Simulation summary

Ir at the bcc-Mo Σ17 (530)[001] symmetric tilt grain boundary, substituting on the most compressed Mo site, one solute atom per 0.87 nm²
functional: DFT (r2SCAN)
remark: this method missed its lab check
segregation energy from a substitutional site in bulk Mo (negative if bound): -0.88 eV